We ran r²SCAN+D3(BJ) on Cd(In) (11-fold site) in Cu2In3 (#164) (1 in 18) and found that its DOS near EF (about ±0.4 eV) is 0.321 states/eV per atom. We ran optB88-vdW on Vac(Nb)^0 in C4NbSi2Ti (#156) (32-atom cell) and found that its DOS near EF (about ±0.4 eV) is 0.181 states/eV per atom. When Pt(Fe) (site 2 of 4) in Fe8GaSc3 (#160) (4.17% Pt) is calculated with hybrid DFT (HSE06), the DOS near EF (about ±0.4 eV) is 0.412 states/eV per atom, the DOS spin polarization near EF is -33.69 %, the total spin magnetic moment of the cell is 54.92 μ_B and the largest local magnetic moment (spin contribution) is 3.114 μ_B. When O(N) in CaCo2NSi2 (#139) (1 in 5) is calculated with optPBE-vdW (remark: doubtful: it includes the strain energy of another functional's geometry), the substitutional energy is -2.25 eV. We ran DFT-PBEsol on O(i)^0 in BaFeO6Os (#149) (27-atom cell) (remark: doubtful) and found that its DOS near EF (about ±0.4 eV) is 0.472 states/eV per atom, its DOS spin polarization near EF is -37.23 %, its total spin magnetic moment of the cell is 0.558 μ_B and its largest local magnetic moment (spin contribution) is 1.273 μ_B. We ran DFT-PBEsol on a (10-10)-oriented Na3As-type Na3P surface (4.3 Å film) and found that its E_vac − E_CBM is 2.20 eV. When As4Ga2In3Sb (#160) is calculated with DFT (r2SCAN), the E_f is -0.32 eV per atom. When the (001) surface of VMo2 (I4/mmm) (18.4 Å film) is calculated with DFT (r2SCAN), the DOS near EF (about ±0.2 eV) is 0.998 states/eV per atom. We ran WC on Al2BAs3 (Imm2) (remark: doubtful: it includes the strain energy of another functional's geometry) and found that its E_f is -0.18 eV per atom. We ran DFT-PBEsol on Hf3In3Pd2 (#189) and found that its DOS near EF (about ±0.2 eV) is 0.674 states/eV per atom. We ran B1WC on O5Y2Zr (#15) and found that its calculated largest Eg near the Fermi energy is 5.783 eV and its calculated E_LUMO − E_HOMO is 5.783 eV. We ran optB88-vdW on Zn(Al) (site 3 of 3) in Al3Cu4 (#160) (16.7% Zn) and found that its DOS near EF (about ±0.4 eV) is 0.281 states/eV per atom. When a (100)-oriented AsBa2GaSn surface (#11) (15.0 Å film) is calculated with hybrid DFT (HSE06), the calculated Eg^dir is 0.616 eV. When CuHfPd (#107) is calculated with OFR2 (remark: doubtful: it includes the strain energy of another functional's geometry), the E_f is -0.54 eV per atom. When a (110)-oriented AgSc2Zr2 surface (#139) (9.0 Å film) is calculated with DFT (r2SCAN), the average nearest-neighbour interatomic distance is 2.943 Å, the extent of the slab's atomic coordinates along the surface normal is 6.813 Å and the minimum nearest-neighbour distance is 2.870 Å. We ran DFT (r2SCAN) on Vac(O)^0 in AlOY3 (#221) (40-atom cell) and found that its DOS near EF (about ±0.4 eV) is 0.608 states/eV per atom. When RaPdO2 (Cmcm) is calculated with DFT (LDA) (remark: doubtful: it includes the strain energy of another functional's geometry), the E_f is -1.83 eV per atom. We ran DFT (r2SCAN) on ordered Ge0.3Si0.7 (#119) and found that its a-axis length is 3.895 Å and its c-axis lattice parameter is 27.53 Å. We ran WC on a (001)-oriented CaInMg surface (#129) (16.4 Å film) (remark: doubtful: it includes the strain energy of another functional's geometry) and found that its specific surface energy is 0.62 J/m^2. When Ta(Ag) in α′-Ag3In (#221) (1 in 24) is calculated with hybrid DFT (HSE06) (remark: doubtful), the substitutional energy is 1.60 eV. When ordered Hf0.25Zr0.75O2 (#121) is calculated with DFT (r2SCAN), the G_Hill is 69.61 GPa, the E_Hill is 186.5 GPa, the ΔE_mix vs. P42/nmc HfO2 and P42/nmc ZrO2 is 0.805 meV atom⁻¹ and the isotropic Poisson ratio (VRH) is 0.339. When Ca2Cu3Al (P63/mmc) is calculated with DFT (r2SCAN), the E_f is -0.18 eV per atom. We ran optB88-vdW on a (100)-oriented C2N2Nb3Ti surface (#139) (10.9 Å film) (remark: doubtful: it includes the strain energy of another functional's geometry) and found that its specific surface energy is 1.66 J/m^2. When a (101)-oriented CoRhTa4 surface (#124) (5.8 Å film) is calculated with DFT (r2SCAN), the work function is 4.23 eV.